Computed values

the RuNi (1 1 0) surface in P4/mmm (10.9 Å film) was studied in r²SCAN+rVV10, where its work function equals 5.0 eV.
the alpha-WP2 (1 1 0) surface (5.8 Å film) was studied in DFT-PBE, where its work function equals 4.9 eV.
A neutral C-site vacancy in TaNbCN in Pmm2 (32-atom cell, from the pure elements) was studied in DFT-PBEsol, where its defect formation energy equals 1.7 eV.
Within DFT-PBEsol, Na2LiS3 in Amm2 is found to have a density of 2.042 g/cm³, a mean distance to the nearest neighbour of 2.459 Å, a lattice constant a of 5.133 Å, a lattice constant b of 12.82 Å, a lattice constant c of 7.370 Å and a mean distance from Na to its 6 nearest neighbours of 2.797 Å.
The (100) surface of Ga2AlNP2 in Imm2 (5.5 Å film) was studied in PBE0@PBE, where its calculated band gap equals 1.8 eV.
Ti4Ni4Si3Ge in P-43m was studied in DFT-PBE, where its calculated band gap equals 0.8 eV.
zinc-blende MgO was studied in DFT-PBE, where its bulk modulus equals 116 GPa. Experiment gives MgO (halite, Fm-3m) a bulk modulus of 162 GPa.
Within GFN1-xTB (tight binding), a neutral Pt antisite on the Se site (site 2 of 4) in Pt5S2Se8 in P-3m1 (45-atom cell) is found to have a density of states within about 0.4 eV of the Fermi level of 0.319 states/eV per atom.
Within DFT-r2SCAN, a two-dimensional crystal of ZrSSe (remark: doubtful) is found to have an ionization potential of 6.2 eV.
Within PBE+D3(BJ), a neutral Te-site vacancy in In4TeSeS2 in P3m1 (under -1.5% of biaxial strain in the (0001) plane (on the ordered crystal's own axes), 32-atom cell) is found to have a mean outward shift of the defect site's first shell of neighbours of -0.344 Å and a largest shift of a host atom of 0.361 Å.
KLiTaNbO6 in R3 was studied in DFT-PBEsol (remark: doubtful), where its hole mass (harmonic mean over directions) equals 1.870 m_e.
the PdSeS (1 0 0) surface in Pca21 (5.7 Å film) was studied in DFT-PBEsol, where its mean distance to the nearest neighbour equals 2.251 Å, its distance between the film's outermost nuclei equals 4.098 Å and its shortest distance between two atoms equals 2.183 Å.